DFT results

crystal; space group; case; theory; remark; result
amorphous SiO2 with 4.1 OH per nm²; -; "band of the O-H stretch of hydrogen-bonded OH bonded to Si (the lower in wavenumber of 2 such; one mode per cell) at the reacting site before the step O-H* + Hf(NEtMe)4 → O-Hf(NEtMe)3* + HNEtMe, 1.5 nm² cell"; DFT (PBEsol); "such values missed their lab check in r2SCAN+rVV10; one small patch, and a learned potential made the glass"; ω_harm 3166 cm⁻¹
Si(100)-(2×1), with one OH and one H on each dimer, and every OH on the same side of the row; -; band of the bend of OH bonded to Hf and Si (one mode per cell) at the reacting site after the step O-H* + HfCl4 → O-HfCl3* + HCl, 1.2 nm² cell; DFT (PBEsol); the product may have lower forms; ω_harm 1018 cm⁻¹
zinc blende Si0.5Ge0.5; -; C_i center, an ordered alloy, charge -1, Cs symmetry, local vibrational mode: the 2nd highest of 3, mainly a stretch of Ge-C; HSE06 at r²SCAN's lattice; -; vibrational wavenumber in the harmonic approximation using a cell with 64 sites and a single k point 740 cm⁻¹
hydroxylated bixbyite In2O3(111) slab carrying 3.4 bridge-bonded OH per nm²; -; band of the antisymmetric deformation of CH3 bonded to Si (6 modes per cell) at the reacting site after the step O-H* + SiMe3(NMe2) → O-SiMe3* + HNMe2, A_cell = 1.8 nm²; DFT (PBEsol); "such values missed their lab check in r2SCAN+rVV10; the product may have lower forms"; ω_harm (intensity-weighted mean) 1386 cm⁻¹
beta-gallium oxide; -; nearest-neighbor H_i–H_i pair, charge 0, Cs symmetry, local vibrational mode: the 3rd highest of 4, mainly a rattling of the whole H2 molecule; RPBE at r²SCAN's lattice; the structure may be metastable in r2SCAN; harmonic vibrational wavenumber 982 cm⁻¹
monoclinic hafnium oxide; P21/c, No. 14; nearest-neighbor V_O–Si_Hf pair, charge +2, at a 3-fold site of O and a 4-fold site of O, C1 symmetry, local vibrational mode: the highest of 2; PBEsol at r²SCAN's lattice; "its lab check passed, but had no case like this; may lie within the host's longitudinal optical band"; harmonic vibrational wavenumber 821 cm⁻¹
β-Si3N4(0001) with 6.0 NH2 and 6.0 NH per nm²; -; "band of the rock of NH2 bonded to Si (mixed with the bend of NH bonded to two Si; 7 modes per cell) at the reacting site before the step N-MoF5* + N2H4 → N-MoF4(NHNH2)* + HF (earlier: MoF6 binds at N-H and loses F as HF; one surface proton had also moved), 1.5 nm² cell"; r²SCAN+rVV10; "such values missed their lab check in r2SCAN+rVV10; less sure, as it couples to atoms that were held"; "ω_harm (intensity-weighted mean) 836 cm⁻¹; harmonic frequency with H replaced by D 658 cm⁻¹"
hydroxylated MgO(111), with 13.1 bridging OH per nm²; -; "band of the symmetric Hf-Cl stretch of Cl bonded to Hf (mixed with the motion of the slab's own bonds; one mode per cell) at the reacting site after the step O-H* + HfCl4 → O-HfCl3* + HCl, A_cell = 0.9 nm²"; rev-vdW-DF2; "such values missed their lab check in r2SCAN+rVV10; the product may have lower forms; less sure, as it couples to atoms that were held"; ω_harm 311 cm⁻¹
anatase titanium dioxide; -; H_i center, charge +1, Cs symmetry, local vibrational mode: the 2nd highest of 2, a bend or wag of H across its bond to O; HSE06 at r²SCAN's lattice; may lie within the host's longitudinal optical band; harmonic vibrational wavenumber 953 cm⁻¹
gaseous WOCl⁻; -; triplet, anion of: chlorooxotungsten; ωB97X-D3(BJ); a ground state's spin is unsure; "harmonic frequency 1 of 3 (lowest to highest) 58 cm⁻¹; harmonic frequency 2 of 3 (lowest to highest) 308 cm⁻¹; harmonic frequency 3 of 3 (lowest to highest) 992 cm⁻¹"
gaseous MoBr3⁺; -; triplet, cation of: molybdenum tribromide; ωB97X-D3(BJ); -; "harmonic frequency 1 of 6 (lowest to highest) 15 cm⁻¹; harmonic frequency 2 of 6 (lowest to highest) 29 cm⁻¹; harmonic frequency 3 of 6 (lowest to highest) 74 cm⁻¹; harmonic frequency 4 of 6 (lowest to highest) 284 cm⁻¹; harmonic frequency 5 of 6 (lowest to highest) 368 cm⁻¹; harmonic frequency 6 of 6 (lowest to highest) 390 cm⁻¹"
Ge(100)-(2×1), with one OH and one H on each dimer, and every OH on the same side of the row; -; "band of the Ge-O stretch of O bonded to Ge and Hf (mixed with the Hf-O stretch of O bonded to Ge and Hf; one mode per cell) at the reacting site after the step O-H* + Hf(NEtMe)4 → O-Hf(NEtMe)3* + HNEtMe, 1.3 nm² cell"; r²SCAN+rVV10; the product may have lower forms; ω_harm 854 cm⁻¹
α-alumina; -; nearest-neighbor Ge_Al–C_Al pair, charge +2, C3 symmetry, local vibrational mode: the 2nd highest of 2, mostly of atoms other than the defect's C; HSE06 at r²SCAN's lattice; its lab check passed, but had no case like this; harmonic vibrational wavenumber 1074 cm⁻¹
gaseous CoH2F⁺; -; quartet, rearranged, cation of: fluorodihydridocobalt; ωB97X-D3(BJ); -; "harmonic frequency 1 of 6 (lowest to highest) 128 cm⁻¹; harmonic frequency 2 of 6 (lowest to highest) 191 cm⁻¹; harmonic frequency 3 of 6 (lowest to highest) 727 cm⁻¹; harmonic frequency 4 of 6 (lowest to highest) 796 cm⁻¹; harmonic frequency 5 of 6 (lowest to highest) 1056 cm⁻¹; harmonic frequency 6 of 6 (lowest to highest) 3955 cm⁻¹"
pristine Ru(0001) slab; -; "band of the Ru-S stretch of S bonded to C and three Ru (mixed with the skeletal bend at Ru bonded to 9 Ru and S; skeletal bend at S bonded to C and three Ru; the higher in wavenumber of 2 such; one mode per cell) at the reacting site after the step EtSH → SEt* + H* (EtSH dissociates at a bond to H), A_cell = 1.0 nm²"; rev-vdW-DF2; "such values missed their lab check in r2SCAN+rVV10; the product may have lower forms"; ω_harm 382 cm⁻¹
4H-silicon carbide; -; nearest-neighbor C_i–Ti_Si pair, 4H polytype, charge 0, Cs symmetry, local vibrational mode: the 2nd highest of 3, an asymmetric Si-C-Ti stretch; r2SCAN meta-GGA; may lie within the host's longitudinal optical band; "harmonic vibrational wavenumber 991 cm⁻¹; vibrational frequency in the harmonic approximation with the defect's C labelled as ¹³C rather than ¹²C 974 cm⁻¹"
gaseous ZrF2Cl⁺; -; singlet, cation of: chlorodifluorozirconium; ωB97X-D3(BJ); -; "harmonic frequency 1 of 6 (lowest to highest) 111 cm⁻¹; harmonic frequency 2 of 6 (lowest to highest) 143 cm⁻¹; harmonic frequency 3 of 6 (lowest to highest) 175 cm⁻¹; harmonic frequency 4 of 6 (lowest to highest) 490 cm⁻¹; harmonic frequency 5 of 6 (lowest to highest) 759 cm⁻¹; harmonic frequency 6 of 6 (lowest to highest) 763 cm⁻¹"
gaseous SeS2⁻; -; doublet, anion of: selenium disulfide; ωB97X-D3(BJ); -; "harmonic frequency 1 of 3 (lowest to highest) 187 cm⁻¹; harmonic frequency 2 of 3 (lowest to highest) 485 cm⁻¹; harmonic frequency 3 of 3 (lowest to highest) 486 cm⁻¹"
GaN(0001) surface with 75% of the surface Ga sites terminated by OH and 25% by H2O; -; "band of the wag of OH2 bonded to Ga (mixed with the bend of OH bonded to Ga; the higher in wavenumber of 2 such; 2 modes per cell), A_cell = 1.0 nm²"; DFT (PBEsol); the slab has an unscreened polarization field; ω_harm (intensity-weighted mean) 1137 cm⁻¹